HSE06@PBE gives ClPSi (Ima2, orthorhombic) (at 1 GPa) a calculated min. direct gap of 2.256 eV.
HSE06 gives In2O5Sr2 (Ima2, orthorhombic) (using the Ba2In2O5 cell parameters) a calculated min. direct gap of 2.071 eV.
HSE06 predicts that N2ScY (P3m1, trigonal) (using the ScInN2 cell parameters) has a calculated min. direct gap of 4.122 eV.
r²SCAN gives BiHfKO6Sr (F-43m, cubic) (+1.5% (001) biaxial strain) a calculated min. direct gap of 1.813 eV.
PBE+D3(BJ) predicts that ordered WS1.5Se0.5 (P3m1, trigonal) (uniaxially strained by +3% along [11-20]) has a calculated min. direct gap of 1.272 eV.
HSE06@PBE predicts that a sheet of Ga4SeS3 (+1.6% uniaxial strain in its plane, at right angles to a shortest lattice vector) has a calculated min. direct gap of 3.071 eV.
PBEsol0 gives rock-salt BaTe (Fm-3m) (+1.2% uniaxial strain along [001]) a calculated min. direct gap of 3.354 eV.
BLYP predicts that zinc-blende tin carbide (F-43m, cubic) (uniaxially strained by -0.8% along [110]) has a calculated min. direct gap of 0.259 eV.
HSE06@PBE predicts that a 2D form of Mo3S4Se2 has a calculated min. direct gap of 2.357 eV.
GW (G₀W₀@PBE) gives ordered Cd0.5Zn0.5Te (P-4m2, tetragonal) a calculated min. direct gap of 1.651 eV.
HSE06 predicts that cubic strontium zirconium oxide (Pm-3m, cubic) has a calculated min. direct gap of 5.186 eV.
LDA predicts that wurtzite gallium(III) arsenide has a calculated min. direct gap of 0.426 eV. Measurements on GaAs (F-43m) find a band gap of 1.42 eV (300 K, bulk).